Simulation summary

Te4Se5 (P1), P1 order with 44% unlike pairs by PET-OMAD-S (machine-learned potential) -> volume 27.6 Å^3/atom
FeNiB2 (Amm2), -0.5% biaxial strain in the (001) plane by DFT (LDA) -> net magnetic moment μ 0.25 μB/atom
MnAu (Pm-3m, cubic) by DFT (LDA) (remark: not the ground state) -> net magnetic moment μ 1.92 μB/atom
L12 AuAg3 by DFT (PBE) -> bulk elastic modulus 107 GPa
Hf3ZrC2N2 (Pm, monoclinic), +0.5% uniaxial strain parallel to [001] by MACE-MPA-0 (machine-learned potential) -> strain energy 0.412 meV per atom, longitudinal stress in uniaxial tension (+) or compression (−) 2.175 GPa
ordered CdSe0.5Te0.5 (P3m1, trigonal), +3% isotropic strain within the (0001) plane by DFT (PBEsol) -> volume 31.9 Å^3/atom
Ga8P3As3Sb2 (Pm), +5.4% shear strain between [001] and [010] by PET-MAD-S 1.6 (machine-learned potential) -> strain energy 6.770 meV per atom, shear stress σs 1.756 GPa
ordered Ge0.5Si0.5O2 (Imm2, orthorhombic) by DFT (r2SCAN) (remark: doubtful) -> direction-averaged hole mass mh (harmonic mean) 2.169 m0
PdPt2Co3O6 (C2/m, monoclinic), -2.4% isotropic strain within the (001) plane by DFT (PBEsol) -> volume 9.7 Å^3/atom
Al2PBr (R3m) by PBEsol+D3 -> electron effective mass m* 0.37 m0
GeS, 2D form, +3% in-plane biaxial strain by HSE06@PBE -> ionization potential (IP) 5.65 eV
Na4HgAs2 (R-3m, rhombohedral), cell parameters taken from Na4HgP2 by DFT (r2SCAN) -> εs 8.6
PdCoSi4 (P4/mmm, tetragonal) by DFT (r2SCAN) (remark: without LO-TO splitting) -> highest-frequency Γ mode without LO–TO splitting 394 cm^-1
HfPtS2Se2, sheet by WC -> calculated minimum vertical band gap 0.960 eV
BaMnAsCl (Cm) by rev-vdW-DF2 -> volume 28.9 Å^3/atom
SnMoSe2Te2 (P3m1) by revTPSS -> calculated bandgap 0.00 eV